1. rhombohedral ordered Cd0.5Zn0.5O (11-20) surface [R3m, no. 160], thickness t = 6.9 Å: PBEsol+D3 (remark: doubtful: it includes the strain energy of another functional's geometry) surface energy per unit area 1.13 J/m²
2. GaS [R-3m], sheet, 3 layers: PET-OMAD-S+D3(BJ) (machine-learned potential) cleavage energy 0.46 J/m²
3. orthorhombic ScTaFe (110) surface [Fmmm, no. 69], thickness t = 6.8 Å: PBEsol (remark: doubtful) E_vac − EF 3.86 eV
4. tetragonal LaIrSi3 [I4mm, no. 107], Pt_Ir center, site fraction 1/5: PBEsol energy of substitution -0.04 eV
5. rhombohedral ordered In0.6Ga0.2Al0.2Sb [R3m, no. 160], neutral V_In center (site 1 of 3), 40-atom cell, chemical potentials of the pure elements: r²SCAN+D3(BJ) (remark: doubtful: it includes the strain energy of another functional's geometry) formation enthalpy 2.38 eV
6. B2 TiZn (110) surface [Pm-3m, no. 221], thickness t = 6.6 Å: rSCAN E_vac − EF 4.54 eV
7. ordered PtSe1.25S0.25Te0.5, nanosheet: HSEsol (remark: doubtful: it includes the strain energy of another functional's geometry) enthalpy of mixing from the two-dimensional end members Pt2Se3Te and Pt2S3Te of the same structure type 0.333 meV/atom
8. AgO4I [I41/a], (001) surface, 11.7 Å film: PBEsol mean NN distance 1.904 angstrom, extent of the slab's atomic coordinates along the surface normal 10.87 angstrom, minimum distance between any two atoms 1.791 angstrom
9. face-centered cubic gold (001) surface, thickness t = 10.2 Å: PBE (remark: doubtful: it includes the strain energy of another functional's geometry) surface energy per unit area 0.89 J/m² [experimental value: Au (Fm-3m): mean surface energy 1.37 J/m²]
10. orthorhombic TiPtSi2 (100) surface [Pmn21, no. 31], thickness t = 5.3 Å: PBEsol mean NN distance 2.467 angstrom, extent of the slab's atomic coordinates along the surface normal 3.836 angstrom, minimum distance between any two atoms 2.385 angstrom
11. rhombohedral AlNbN2 [R-3m, no. 166], neutral V_Nb center, supercell size: 28 atoms: LDA density of states within about 0.4 eV of the Fermi energy 0.248 states/eV per atom
12. ZrTa2Nb3N6 [Pm]: PBEsol density of states within about 0.4 eV of the Fermi energy 0.276 states/eV per atom
13. tetragonal Cd2MgSe3 (100) surface [I-4m2, no. 119], thickness t = 8.6 Å: HSE06@PBE theoretical Eg (direct) 2.568 eV
14. monoclinic Ta2WCN2 [Pm, no. 6]: LAK density of states within about 0.4 eV of the Fermi energy 0.134 states/eV per atom
15. triclinic ordered Mg0.5Zn0.5Br1.5Cl0.5 [P-1, no. 2]: LDA electron effective mass m* 0.33 m0
16. monoclinic TiWO4 [Pc, no. 7]: MACE-MPA-0 (machine-learned potential) volume per atom 10.8 Å³/atom
17. triclinic ordered Al0.625In0.125Ga0.25P0.75As0.25 [P1, no. 1]: PBE+D3 (remark: doubtful: it includes the strain energy of another functional's geometry) ΔE_mix vs. Cm In3GaP3As and Cm Al3GaP3As 5.784 meV/atom
18. SnSi2CGe2 [Imm2]: PET-MAD-S 1.6 (machine-learned potential) volume per atom 19.0 Å³/atom
19. hexagonal RbBa2PCl2 [P-6m2, no. 187]: r2SCAN theoretical Eg (direct) 1.669 eV
20. ZrNBr [Pmmn], sheet, 1 layer: LDA electron effective mass m* 0.29 m0
21. orthorhombic Zr3ScB2C4 [Amm2, no. 38]: LAK theoretical electronic band gap 0.00 eV
22. hexagonal CuAl [P-6m2, no. 187], Li_Cu center, site fraction 1/18: r2SCAN lattice constant a 2.751 angstrom, c lattice constant 4.061 angstrom, mean distance between the dopant and its 12 nearest neighbours 2.681 angstrom, relative variation of the volume per atom 0.438 %
23. rhombohedral NaTaN2 [R-3m, no. 166], neutral V_N center, 28-atom cell, chemical potentials of the pure elements: PBEsol formation enthalpy 3.06 eV
24. ordered Hf0.5Zr0.5Si, (010) slab, roughly 11 angstroms thick, using the ordered phase's crystallographic axes: PBE density of states within about 0.2 eV of the Fermi energy 0.667 states/eV per atom